Calculations on W(110) with adsorbed HfBr4 and no other surface species or termination layer (coverage 0.88 × 10¹⁴ cm⁻², molecular state) with r2SCAN+rVV10 (remark: at best metastable, as a reacted form is lower in r2SCAN+rVV10) yield a shortest adsorbate–surface Br–W distance of 2.75 Å, a shortest adsorbate–surface Hf–W distance of 2.53 Å and a largest change in Br–Hf bond distance upon adsorption of 0.262 Å.